MgCa<sub>4</sub>Se<sub>5</sub> [No. 166] | DFT (PBEsol) (remark: without LO-TO splitting) | maximum zone-center phonon frequency (no LO-TO splitting): 284 cm-1
Ir<sub>3</sub>Nb<sub>2</sub>Mg [No. 123] | PET-OMat-S (machine-learned potential) | bulk modulus K: 187 GPa
Tl<sub>2</sub>SiSe<sub>3</sub> [No. 2], under biaxial strain of -0.8% in the (001) plane | DFT (PBEsol) (remark: without LO-TO splitting) | maximum zone-center phonon frequency (no LO-TO splitting): 445 cm-1
Zr<sub>3</sub>SeS<sub>5</sub> [No. 146] | r2SCAN+D3(BJ) | lowest zone-center optical phonon frequency (negative if imaginary): 65.59 cm-1
NiPd<sub>2</sub>RuGe<sub>2</sub> [No. 115], +1.5% strain applied along the [001] axis | PET-OMat-S (machine-learned potential) | mean atomic volume: 14.7 A^3/atom
Pd<sub>2</sub>Ta<sub>3</sub>HfSb<sub>6</sub> [No. 42] | DFT (r2SCAN) | enthalpy of formation: -0.23 eV per atom
CaLaCuGa [F-43m] | hybrid DFT (HSE06) | lowest zone-center optical phonon frequency (negative if imaginary): 70.41 cm-1
Zr<sub>3</sub>Cd<sub>2</sub>O<sub>8</sub> [No. 12], -1.6% strain applied along the [001] axis | DFT (r2SCAN) | mean atomic volume: 14.1 A^3/atom
Nb5Mn [Cmmm] | DFT (r2SCAN) | calculated density: 8.583 g/cm3 | average nearest-neighbour interatomic distance: 2.693 Å | a-axis length: 4.654 Å | lattice parameter b: 13.45 Å | unit-cell edge length c: 3.211 Å | mean distance d<sub>avg</sub> of the 14 nearest atoms from the Mn site: 2.941 Å
AgYSr<sub>2</sub>Se<sub>4</sub> [No. 10] | SevenNet-l3i5 (machine-learned potential) | arithmetic mean of the Voigt and Reuss shear moduli: 20.13 GPa | Young's modulus (Voigt–Reuss–Hill average): 53.06 GPa | highest Γ-point phonon frequency of the simulation cell: 178.7 cm-1 | isotropic Poisson ratio (VRH): 0.318 | longitudinal sound speed in the polycrystalline material: 3.825 km/s | shear sound speed (polycrystalline): 1.975 km/s
anti-CdI2-type dititanium oxide [No. 164], -2% strain applied along the [1-100] axis | hybrid DFT (HSE06) | mean atomic volume: 11.8 A^3/atom
AlGa<sub>4</sub>Sb<sub>4</sub>As [No. 119] | DFT (r2SCAN) | calculated density: 5.199 g/cm3 | average nearest-neighbour interatomic distance: 2.609 Å | a-axis length: 4.292 Å | unit-cell edge length c: 30.10 Å | mean distance d<sub>avg</sub> of the 4 nearest atoms from the Sb site: 2.645 Å
Rh<sub>2</sub>W [No. 63] | DFT (r2SCAN) (remark: without LO-TO splitting) | maximum zone-center phonon frequency (no LO-TO splitting): 242 cm-1
ZnCd<sub>3</sub>Se<sub>4</sub> [No. 38] | PET-OMat-S (machine-learned potential) | lowest zone-center optical phonon frequency (negative if imaginary): 35.27 cm-1
YNa<sub>2</sub>CsCl<sub>6</sub> [No. 146] | WC | theoretical minimum vertical band gap: 5.155 eV
PbCdAgNaO<sub>4</sub> [No. 82] | DFT (r2SCAN) | a-axis length: 4.995 Å | unit-cell edge length c: 10.76 Å | calculated density: 6.364 g/cm3 | average nearest-neighbour interatomic distance: 2.154 Å